| Formula | Case | Method | Remark | Result |
|---|---|---|---|---|
| amorphous SiO2 surface with an OH density of 4.1 nm⁻² | reaction O-H* + HfCl4 → O-HfCl3* + HCl at a full inhibitor layer of (dimethylamino)dimethyl(3,3,3-trifluoropropyl)silane (bound by SiMe2(C2H4CF3)(NMe2) + H* → SiC5H10F3* + C2H7N; 2.1 per nm²), lateral cell area: 1.45 nm² | r²SCAN+rVV10 | one patch of a glass that a learned potential made; the slab has a lower form | reacting H–Cl bond distance at the saddle point 1.37 Å; reacting Hf–O bond distance at the saddle point 2.05 Å; reacting O–H bond distance at the saddle point 1.57 Å; reacting Hf–Cl bond distance at the saddle point 2.71 Å |
| amorphous HfO2 surface with an OH density of 6.7 nm⁻² | reaction O-H* + ZrCl4 → O-ZrCl3* + HCl at a full inhibitor layer of butanethiol (bound by BuSH + OH* → C4H9S* + H2O; 3.3 per nm²), less one molecule per cell,, lateral cell area: 1.19 nm² | r²SCAN+rVV10 | an unconfirmed saddle; one patch of a glass that a learned potential made | reacting H–Cl bond distance at the saddle point 1.46 Å; reacting Zr–O bond distance at the saddle point 1.94 Å; reacting O–H bond distance at the saddle point 1.32 Å; reacting Zr–Cl bond distance at the saddle point 3.24 Å |